Task: estimate the HSE06 result for the (100) surface of LaNi9In2 (space group P4/mbm) (12.3 Å film).
Answer: electronic density of states near the Fermi level (within about 0.2 eV) 0.277 states/eV per atom, electron spin polarization in an energy window around EF 11.27 % and largest atomic spin magnetic moment 0.930 μB